Formula  Case  Theory  Highest filled level relative to the vacuum (on the atom's side) [eV]  Lowest empty level relative to the vacuum (on the atom's side) [eV]
K single atom on defective free-standing 1H-MoS₂ monolayer with one missing Mo atom  adsorption site, 80-atom periodic sheet  r2SCAN+rVV10  -4.72  -4.42
one Ru atom on free-standing pristine monolayer h-BN, at 2% biaxial tension  adsorption site, 72-atom periodic sheet  r2SCAN+rVV10  -4.20  -2.76
one Al atom on free-standing pristine monolayer h-BN, at 2% biaxial tension  where it lands, in a periodic sheet of 72 atoms  HSE06+rVV10 on r2SCAN+rVV10 geometries  -3.37  -2.23
isolated W atom on substrate-free 1H-WS₂ single layer with two side-by-side through-thickness S divacancies  adsorption site, 77-atom periodic sheet  HSE06+rVV10 on r2SCAN+rVV10 geometries  -5.49  -4.33